Compound  System  Theory  Remark  d_min(In–As) [Å]  Longest In–As bond length [Å]  Interatomic distance of the In-F bond (substrate to adsorbate) [Å]
bare InAs(110)  surface In atom (bonded to 3 As, and to F of the adsorbate; 0.4 Å below the adsorbate-free surface's top heavy atom) beside the adsorbed product of the step WF6 → WF5* + F*, coverage 0.64 per nm²  r2SCAN+rVV10  the product may have lower forms  2.61  2.82  1.98